Computed values

At the r2SCAN level, ScInAl$_2$N$_4$ (P-4m2) (at 2.5 GPa) shows a lowest optical-branch frequency at the BZ center (negative for an imaginary mode) of 118.6 cm^-1.